Simulation summary

HfWCGe (R3m), O substituting for C, 1 in 7; PBEsol; average DOS within approximately ±0.4 eV of the Fermi level 0.496 states/eV per atom